Simulation summary

## ScLiZnAl [F-43m]
r2SCAN results
ρ(300 K): 19.2 μΩ·cm

## AgAl4Si [I4_1/amd]
PBEsol results
ρ(300 K): 21.9 μΩ·cm

## discandium carbide [I4_1/amd], lattice fixed to that of Sc2O
PBEsol results
ρ(300 K): 44.3 μΩ·cm

## ordered TiIn0.5Al1.5 [Cmmm]
r2SCAN results
ρ(300 K): 14.9 μΩ·cm

## VWIrPt [Pmmm], on the lattice of VWIrNi
PBEsol results
ρ(300 K): 7.3 μΩ·cm

## TiV6Ga [Amm2]
r2SCAN results
remark: doubtful
ρ(300 K): 70.8 μΩ·cm

## Rh2PtAl [P4/mmm]
PBEsol results
ρ(300 K): 13.0 μΩ·cm

## LaAu2AgGa2 [P-3m1]
r2SCAN results
ρ(300 K): 36.6 μΩ·cm

## HfTiCu4Al2 [P-6m2]
PBEsol results
ρ(300 K): 26.5 μΩ·cm

## ZrMoN2 [P312], on the lattice of TiMoN2
PBEsol results
ρ(300 K): 35.5 μΩ·cm

## Rh2InSn [P4/mmm]
PBEsol results
ρ(300 K): 20.9 μΩ·cm

## Ti4C3 [R3m]
PBEsol results
remark: doubtful
ρ(300 K): 92.7 μΩ·cm

## Heusler ScCu2In [Fm-3m]
PBEsol results
ρ(300 K): 14.2 μΩ·cm

## NbVTa2 [Fm-3m]
r2SCAN results
ρ(300 K): 22.5 μΩ·cm

## Ti4Zn [I4/mmm]
r2SCAN results
ρ(300 K): 65.4 μΩ·cm

## Ir2ZnGe [Fm-3m], on the lattice of Ni2ZnGe
r2SCAN results
ρ(300 K): 6.7 μΩ·cm

## Y3CuZn2 [P-3m1], lattice fixed to that of Y3AuZn2
PBEsol results
ρ(300 K): 83.5 μΩ·cm

## ordered Ba0.5Sr0.5 [P6_3/mmc]
r2SCAN results
remark: doubtful
ρ(300 K): 67.7 μΩ·cm

## MgAgZn2 [I4/mmm]
r2SCAN results
ρ(300 K): 7.3 μΩ·cm

## rock-salt ZrN [Fm-3m], +2.4% uniaxial strain along [001]
PBEsol results
ρ(300 K): 12.3 μΩ·cm
experimental value: unstrained ZrN (NaCl type, Fm-3m): resistivity = 13.6 μΩ cm (298 K)

## Cu3AlS4 [I-42m]
r2SCAN results
ρ(300 K): 38.9 μΩ·cm

## Li2RhIn [F-43m]
r2SCAN results
ρ(300 K): 8.3 μΩ·cm

## PdAuSn4 [P4/mmm]
PBEsol results
ρ(300 K): 15.6 μΩ·cm

## half-Heusler ScPtSn
r2SCAN results
ρ(300 K): 28.7 μΩ·cm